* BaCu2Se2 in P-3m1: GAM (remark: without LO-TO splitting) highest Γ-point phonon frequency 156 cm^-1